gas-phase ion-pair formation e⁻ + BCl2(OEt) → BCl(OEt)⁺ + Cl⁻ + e⁻
functional: ωB97M-V//ωB97X-D3(BJ)
remark: not checked against measurements
thermodynamic energy threshold E_thr at 0 K: 7.92 eV

the reaction NH3* + O* → NH2* + OH* on Ir(111) precovered with 7.8 O per nm², 1.03 nm² cell
functional: optB88-vdW//rev-vdW-DF2
remark: the same calculation in rev-vdW-DF2 missed its lab check on clean surfaces' barriers; the top lies below the separated reactants or products
activation energy Ea (reference: reactants adsorbed separately): 0.71 eV
activation energy of the reverse reaction from the separately adsorbed products: -0.05 eV
change in transition-state energy from the clean surface, with both energies relative to the gas: 0.82 eV

gas-phase ion-pair formation e⁻ + Si(GeH3)(OMe)3 → Si(GeH3)(OMe)2⁺ + OCH3⁻ + e⁻
functional: PBE0-D3(BJ)//ωB97X-D3(BJ)
remark: not checked against measurements
thermodynamic energy threshold E_thr at 0 K: 9.42 eV

amorphous indium gallium zinc oxide with an atomic ratio of In:Ga:Zn = 2:1:2, O atom (neighbours Ga at 1.96 Å (which has 4 O), Ga at 1.97 Å (5 O), In at 2.43 Å (6 O), In at 2.44 Å (7 O); 2.55 Å from the defect) at interstitial H (charge -1; as H on metal; nearest metals Ga at 1.7 Å, In at 1.9 Å, In at 3.0 Å, Ga at 3.0 Å and In at 3.2 Å)
functional: r2SCAN meta-GGA
remark: not checked against measurements; a learned potential made the glass; usually not the lowest form at this charge; without the cell's charged background, about 0.2 eV higher per unit of positive charge; with the core hole its sign may differ
O 1s binding energy shift in the initial-state approximation, relative to the O mean in the pristine film: -0.55 eV
initial-state O 1s core-level shift (CLS) from the same atom's binding energy in the pristine structure: -0.31 eV

aluminum and tantalum co-doped HfO2, monoclinic P21/c polymorph, 6.25% and 6.25% of cation sites respectively, on a (001) polar-phase template at -2% epitaxial strain, in its own energetically favored orientation, one Hf28Al2Ta2O64 quasirandom configuration
functional: r²SCAN+rVV10
remark: not checked against measurements
shortest pseudocubic lattice parameter: 4.880 Å
length of the middle pseudocubic axis: 5.129 Å
largest pseudocubic lattice parameter: 5.308 Å

bare W(110) versus amorphous Si3N4 with 4.3 NH2 and 4.3 NH per nm², initial uptake of SiH2I2 after the inhibitor (dimethylamino)trimethylsilane (100 Pa; a layer with a one-molecule gap in each cell wherever it stays), precursor at 10 Pa
functional: transition-state theory on rev-vdW-DF2//r²SCAN+rVV10 (no better than guessing on published processes)
remark: this method missed its lab check on sticking probabilities; first steps on ideal surfaces, not a film's selectivity; one patch of a glass that a learned potential made; the slab has a lower form; this approach missed its lab check on selectivity; uptake on W(110) may be too high
log10(R_W(110)/R_Si3N4) for uptake at 250 °C: 2.2
log10(R_W(110)/R_Si3N4) for uptake at 400 °C: 3.1
log10(R_W(110)/R_Si3N4) for uptake at 550 °C: 3.5

low-density amorphous structure of InGaZnO4 at 5.53 grams per cubic centimetre, Ga atom (bonded to 5 O at 1.86 to 2.29 Å), defect-free, melt-quenched sample 3
functional: r2SCAN meta-GGA
remark: such values missed their lab check; a learned potential made the glass
⁷¹Ga quadrupolar coupling constant C_Q: -24.6 MHz
quadrupole asymmetry parameter η: 0.61

Zr2Si in I4/mcm, Zr on Si's site paired with one Si vacancy
functional: r²SCAN + transition-state theory with r²SCAN vibrations
remark: this method missed its lab check on diffusion in compounds; a lower path may exist
log₁₀(Dd / cm² s⁻¹) of the defect itself at 300 °C, perpendicular to the c axis: -46.2

gaseous [AlH2(NEt2)]2
functional: PBE0-D3(BJ)
Al-L bond length (L bound through H): 1.593 Å
Al-L bond length (L bound through N): 1.962 Å
q_IAO of the central Al: 0.74 e
central-atom Al charge from Bader charge analysis: 2.33 e
spacing between the two central atoms: 2.770 Å

silver (Ag) in No. 225, unsupported 1.16-nm-thick nanosheet with (110) faces, made, thickness 8 ML, temperature 300 K, current direction [001]
functional: PBEsol + non-self-consistent spin-orbit coupling on rescaled r²SCAN geometries
remark: not checked against measurements
ballistic conductance divided by width (Gb/W): 11.1 G₀/nm
ballistic conductance per unit cross-sectional area: 0.748 ×10¹⁵ S/m²
specific ballistic conductance (G/A) divided by its bulk value: 0.860
σ/σ_bulk in the constant relaxation time approximation with τ = τ_bulk: 0.708

Si0.5Ge0.5(100)-(2×1) with one H per dimer atom, after substituting F for 1.6 H per nm², reaction H(surface) + HF(g) → F(surface) + H2(g), surface unit cell of 1.23 nm²
functional: r²SCAN+rVV10
remark: this method missed its lab check on metals; one random arrangement of the alloy
average reaction energy from zero to this coverage: -1.04 eV
average reaction energy from 0.8 per nm² to this coverage: -1.06 eV

N-doped m-HfO2 (P21/c), 3.12% of anion sites substituted, with 1.56% compensating O vacancies, in-plane lattice fixed to that of the (111)-oriented polar phase under -2% biaxial strain, own lowest-energy orientation, Hf32O61N2 supercell
functional: r²SCAN+rVV10
remark: the monoclinic phase is strongly distorted
cell volume per cation: 34.14 Å3
half the trace of the in-plane stress tensor (tensile positive): -3.6 GPa

a bilayer of α-In2Se3 (fourfold side down) in AbBcA CaAbC stacking, sites lettered from the bottom, anions in capitals
functional: optB86b-vdW
remark: not checked against measurements; rough, as the gap is nearly or fully closed; a layer's own planes slip at some shifts, so it may keep its form only by symmetry
VBM relative to the vacuum level above: -6.442 eV
conduction band edge with respect to the vacuum level above the slab: -6.463 eV

aqueous-phase scission of the silicon–oxygen bond in Si(OH)3-OSiH3 (a molecular model for SiO2) by the F⁻ ion, 1 further explicit water, etchant at 1 mol/L, associative path
functional: ωB97M-V/SMD//B3LYP-D4
remark: this method missed its lab check; with so few waters the separated reactants lie too high, so the etchant seems too reactive
effective activation Gibbs energy at 25 °C (maximum rise above the lowest preceding minimum, reactants included): 39.7 kJ mol⁻¹
log10 of the per-bond transition state theory rate in s⁻¹ at 25 °C in 1 M etchant: 5.8
log_10 of the per-bond second-order Eyring rate constant (M⁻¹ s⁻¹) at 25 °C in the dilute limit: 9.1

gas-phase reaction cyclo[CH(CH2CH3)CH2CH2CH2CH2CH2] → cyclo[CH(CH2)CH2CH2CH2CH2CH2] + CH3
functional: a collision-limit estimate on ωB97M(2)//PBE0-D3(BJ) with Lindemann falloff
remark: not checked against measurements
log k upper limit (base 10, k in s⁻¹) at 300 °C and 100 Pa N2: -15.3

Al(N(CH3)2)3 adsorbed on Al/Sc-terminated Al3Sc(111)
functional: rev-vdW-DF2
remark: this method missed its lab check on binding energies
Gibbs free energy change on adsorption (harmonic) at 200 °C and 10 Pa: -0.58 eV
Gibbs free energy change on adsorption (harmonic) at 300 °C and 10 Pa: -0.29 eV
Gibbs free energy change on adsorption (harmonic) at 400 °C and 10 Pa: 0.00 eV

ferroelectric lithium tantalate, Ru atom occupying a Li lattice site
functional: HSE06 hybrid DFT
ZPL of the conduction-band-to-defect transition (initial charge state +3): 3.01 eV
reorganization energy for electron capture by the q = +3 defect: 0.98 eV
mean energy of the phonons coupled to electron capture by a center of charge +3: 76 meV
lower limit of the Huang-Rhys parameter for electron capture at q = +3: 12.8
classical barrier height Eb for radiationless electron capture at defect charge +3: 1.04 eV
PL band maximum ħω_max for radiative capture of a CBM electron in charge state +3: 2.03 eV

bare Cu(111), C atom (in CO; bonded to O, and to 3 Cu of the surface) of reacted COS (split into CO (on Cu) and S (on Cu)), coverage 1.14 per nm²
functional: r²SCAN+rVV10
remark: other products may be lower
bond length d(C-O): 1.16 Å
d_min(C_ads–Cu_surf): 1.99 Å
d_max(C–Cu) to the surface: 2.11 Å
height h above the top non-H atom of the adsorbate-free slab: 1.5 Å

gaseous SeH(NHMe)⁻, doublet, in loosely held pieces, anion of: hydrido(methylamido)selenium
functional: ωB97X-D3(BJ)
distance between the closest pair of selenium and hydrogen atoms: 1.470 Å
Se–N interatomic distance: 3.602 Å

α-quartz germanium dioxide in No. 152, Ga atom occupying a Ge lattice site
functional: DD-RSH-CAM
remark: this method missed its lab check on levels
ZPL of the conduction-band-to-defect transition (initial charge state 0): 5.08 eV
reorganization energy for electron capture by the q = 0 defect: 1.66 eV
mean energy of the phonons coupled to electron capture by a center of charge 0: 62 meV
lower limit of the Huang-Rhys parameter for electron capture at q = 0: 26.8
classical barrier height Eb for radiationless electron capture at defect charge 0: 1.77 eV
PL band maximum ħω_max for radiative capture of a CBM electron in charge state 0: 3.42 eV

Ge-doped rutile TiO2 (1 Ge replacing Ti in 8 formula units), (110) epi layer, fully strained to MoO2, sp. gr. Cm, ideal rutile cell setting, a ≤ b
functional: DFT-LDA
remark: not checked against measurements; for one orientation of the dopants
unit-cell edge length a: 4.697 Å
unit-cell edge length b: 4.697 Å
unit cell parameter c: 2.758 Å
V per formula unit: 30.39 Å3
maximum deviation of the cell angles from 90°: 2.8 degrees

(31-43) twin boundary of HCP Zr
functional: LAK + Landauer transport
remark: the same calculation in r2SCAN missed its lab check; may depend on the cell's size
Sharvin-corrected specific resistance: 3.68 fΩ m²
⟨R⟩, average electron reflection probability: 64.2 %
ballistic Landauer conductance per unit area: 0.1742 ×10¹⁵ S/m²

Sr2Au6Zn3 in No. 167, r2SCAN lattice parameters and atomic positions
functional: PBEsol + Boltzmann transport with a constant mean free path
remark: not checked against measurements
[ρ(B) − ρ(0)]/ρ(0) (orbital, B ⊥ J, mean of three axes, Bλ = 100 T nm): 7.4 %
[ρ(B) − ρ(0)]/ρ(0) (orbital, B ⊥ J, mean of three axes, Bλ = 1000 T nm): 120 %
orbital Δρ∥/ρ0 averaged over three axes at Bℓ = 100 T·nm: 4.1 %
orbital Δρ∥/ρ0 averaged over three axes at Bℓ = 1000 T·nm: 54 %

clean (110) surface of molybdenum, reaction WF6 → WF5* + F*, 1.12 nm² surface unit cell
functional: r²SCAN+rVV10
W–F separation at the saddle point for the bond that breaks: 2.53 Å
lower limit on the imaginary-mode wavenumber at the TS: 116 cm⁻¹
ZPE contribution to the energy of the transition state measured from the separated reactants: -0.03 eV